r²SCAN run on orthorhombic La₃Pd₂Ga₂ (Pbcm) finished: palladium electric field gradient (Vzz) = 17.9 ×10²¹ V/m², quadrupole asymmetry parameter for palladium = 0.12, Pd quadrupolar coupling constant CQ (absolute value) = 286 MHz, highest nuclear quadrupole resonance frequency of palladium = 85.5 MHz
r2SCAN+rVV10 run on LiAcOI2 (P4/nmm) finished: lithium electric field gradient (Vzz) = 0.00 ×10²¹ V/m², actinium electric field gradient (Vzz) = 24.5 ×10²¹ V/m², quadrupole asymmetry parameter for actinium = 0.00, oxygen electric field gradient (Vzz) = 0.45 ×10²¹ V/m², quadrupole asymmetry parameter for oxygen = 0.00, O quadrupolar coupling constant CQ (absolute value) = 0.279 MHz
r²SCAN run on ErFe6Ge6 (P6/mmm) finished: iron electric field gradient (Vzz) = -2.95 ×10²¹ V/m², quadrupole asymmetry parameter for iron = 0.94
r2SCAN+U run on monoclinic TiV₂O₆ (Cm) finished: titanium electric field gradient (Vzz) = 5.50 ×10²¹ V/m², quadrupole asymmetry parameter for titanium = 0.75, Ti quadrupolar coupling constant CQ (absolute value) = 32.9 MHz, highest nuclear quadrupole resonance frequency of titanium = 6.62 MHz